Computed values

ordered W$_{0.125}$Mo$_{0.875}$N in Cm, No. 8, at 3 GPa; DFT (PBE); volume: 10.0 Å³/atom
AlGd$_2$NiO$_6$ in P4/mmm, No. 123, at 4.5 GPa; DFT (PBE); volume: 10.3 Å³/atom